{"formula": "ordered BaSe0.2S0.8", "sg": "Immm", "xc": "r2SCAN+rVV10 shifted to the HSE06 gap", "long-wavelength refractive index": 2.12, "high-frequency dielectric constant": 4.50, "RI at 589 nm": 2.23, "long-wavelength refractive-index anisotropy": 0.001, "optical birefringence at 589 nm": 0.001, "Abbe value": 13}
{"formula": "AuGdNd2O6", "sg": "P-1", "xc": "DFT-r2SCAN", "E_f [eV/atom]": -2.87}